Calculated properties

Compound; Space group; System; Theory; Volume [Å^3/atom]
hexagonal Be₂Mn; P6₃/mmc; -; DFT (PBEsol); 8.2
trigonal Sn₃S₂Se₄; P3̄m1; P3̄m1-type order, 33% pairs of dissimilar atoms; PET-OMat-S+D3(BJ) (machine-learned potential); 24.6